Simulation summary

BiSb3W2O12 in Cm by DFT (PBEsol) (remark: doubtful) -> orientationally averaged effective hole mass (harmonic average) 2.967 m_e
TiTa2Te4 in C2/m, No. 12, (110) facet, 3.5 Å film by PBEsol+SOC -> surface energy per unit area 0.88 J/m2
Sn2Ge6Se7Te in Cm, Al substituting for Ge (site 1 of 5), 1 in 12 by r²SCAN+rVV10 -> calculated widest band gap in the vicinity of the Fermi level 0.223 eV, calculated occupied-unoccupied gap 0.223 eV
geikielite (MgTiO3) in R-3, No. 148, (10-11) facet, 4.2 Å film by DFT (PBEsol) -> ionisation energy 5.39 eV
Cs3PdH5 in P4/mbm, No. 127, neutral H vacancy defect (6-fold site), 36-atom cell, from the pure elements by hybrid DFT (HSE06) (remark: doubtful: it includes the strain energy of another functional's geometry) -> formation energy 0.99 eV
La3Ru in Pnma, No. 62, Au substituting for Ru, 1 in 8 by PET-OMat-S (machine-learned potential) -> substitutional energy -0.92 eV
Sc5Co4Cu in P4/mmm by DFT (PBEsol) -> bulk modulus B0 122 GPa
Mg3IrCu in Cmcm, (100) surface, 8.9 Å film by DFT (PBEsol) -> work function φ 3.69 eV
Ti4MoNi in P4/mmm by HSEsol -> calculated bandgap 0.00 eV
ordered Ta0.75Nb0.25N in Imm2, No. 44, (100) facet, 5.9 Å film by DFT (PBEsol) -> surface energy per unit area 3.33 J/m2
HfTiMnRh, (110) film, about 9 Å thick by DFT (PBEsol) -> calculated bandgap 0.00 eV
ScAgGe in P-6m2, No. 187, (11-20) facet, 4.3 Å film by r²SCAN+SOC -> work function φ 4.17 eV
AlSiO3 in P-31m, No. 162 by DFT (r2SCAN) -> orientationally averaged effective hole mass (harmonic average) 0.860 m_e, G_Hill 97.96 GPa, Hill-averaged Young's modulus 246.4 GPa, elastic stiffness c11 390.8 GPa, elastic stiffness c12 99.85 GPa, elastic stiffness c13 78.06 GPa
Mo3VS6Se2 in Cm, No. 8 by mBEEF -> DOS near EF (about ±0.4 eV) 0.321 states/eV per atom
Hf2Sb in I4/mmm, (001) surface, 14.2 Å film by DFT (LDA) -> DOS near EF (about ±0.2 eV) 1.216 states/eV per atom
InAlSe2 in I4/mcm by DFT (r2SCAN) -> DOS near EF (about ±0.4 eV) 0.110 states/eV per atom